Simulation summary

With r2SCAN, we obtain for monoclinic Ga4B2N3Sb3 in #8 a first-shell ⟨d⟩ at the B site of 1.528 Å.